Calculated properties

[transition-state theory on r²SCAN+rVV10 (no better than guessing on published processes)] adsorbate-free Mo(110) against non-crystalline Si₃N₄ with 4.3 NH₂ and 4.3 NH per square nanometre, initial uptake of Mo(CO)6 after the inhibitor benzotriazole (100 Pa; a full layer wherever it stays), 10 Pa precursor partial pressure (remark: this method missed its lab check on sticking probabilities; first steps on ideal surfaces, not a film's selectivity; one patch of a glass that a learned potential made; the limits are for a further step that takes 1 s or no time; the slab has a lower form; this approach missed its lab check on selectivity; uptake on Mo(110) is rough): minimum log10 ratio of the uptake rate on Mo(110) to that on Si₃N₄ at 350 °C = 11.4, upper limit of the log10 uptake-rate ratio Mo(110)/Si₃N₄ at 350 °C = 13.7